Simulation summary

An O atom (bonded to 1 In and 3 Zn; 3.39 Å from the defect) at an O vacancy with one H 3.7 Å away (charge -1; as H on metal; the missing O was bonded to 4 Zn; the metals nearest to the vacant site are Zn at 1.3 Å, Zn at 1.7 Å, Zn at 1.7 Å, Zn at 2.8 Å and In at 3.3 Å) in indium zinc oxide (amorphous, 1 In per 3 Zn) was studied in r2SCAN (remark: such values missed their lab check; a learned potential made the glass; it may ionize in a larger cell; metals trap two of the electrons, and in HSE06 such forms are almost never as stable as charge +1; includes a lasting rearrangement of the glass), where its NQCC C_Q for ¹⁷O equals 1.42 MHz and its electric-field-gradient (EFG) asymmetry η equals 0.55.

Within transition-state theory on r²SCAN+rVV10, the reaction Si-O + H2 → Si-H + H-O of one molecule with one Si-O bond in borosilicate glass (Si30B8O72 model, Si:B = 15:4) (for a single site chosen for its low-energy transition state, bond length 1.62 Å, the Si under attack bound to 4 O and the departing O to 1 B and 1 Si at 136° to that bond) (remark: not checked against measurements; the glass is a bond-switching model; no tunnelling or back reaction) is found to have a log₁₀ A (pre-exponential factor A in s⁻¹, with zero-point correction, 900 °C) of 8.9.